acetic acid adsorbed on β-Si3N4(0001) with 6.0 Cl and 6.0 NH per nm² (coverage 0.67 per nm², intact) was studied in r²SCAN+rVV10, where its deformation energy of the surface equals 0.01 eV, its deformation energy of the adsorbate equals 0.00 eV, its interaction energy of the deformed adsorbate and surface equals -0.31 eV and its nonlocal dispersion term of the adsorption energy equals -0.17 eV.
Within r²SCAN+rVV10, HBr adsorbed on hydroxylated monoclinic ZrO2(-111), with 2.3 terminal OH, 2.3 bridging OH and 2.3 H2O per nm² (coverage 0.75 per nm², intact) (remark: at best metastable, as a reacted form is lower in r2SCAN+rVV10) is found to have a deformation energy of the surface of 0.04 eV, a deformation energy of the adsorbate of 0.00 eV, an interaction energy of the deformed adsorbate and surface of -0.47 eV, a nonlocal dispersion term of the adsorption energy of -0.19 eV, a zero-point energy change on adsorption of 0.04 eV and a highest harmonic wavenumber of the adsorbate of 2580 cm-1.
the SF₆ adsorption complex on clean Al(111) (coverage 0.91 per nm², intact) was studied in r²SCAN+rVV10 (remark: at best metastable, as a reacted form is lower in r2SCAN+rVV10), where its deformation energy of the surface equals 0.00 eV, its deformation energy of the adsorbate equals 0.00 eV, its interaction energy of the deformed adsorbate and surface equals -0.20 eV and its nonlocal dispersion term of the adsorption energy equals -0.15 eV.
Within r²SCAN+rVV10, BCl₃ on the fluorinated α-Al₂O₃ (0001) face with 5.1 on-top F and 5.1 bridging F per square nanometre (coverage 0.73 per nm², intact) (remark: at best metastable, as a reacted form is lower in r2SCAN+rVV10) is found to have a deformation energy of the surface of 0.92 eV, a deformation energy of the adsorbate of 1.10 eV, an interaction energy of the deformed adsorbate and surface of -2.53 eV, a nonlocal dispersion term of the adsorption energy of -0.32 eV, a zero-point energy change on adsorption of 0.03 eV and a highest harmonic wavenumber of the adsorbate of 948 cm-1.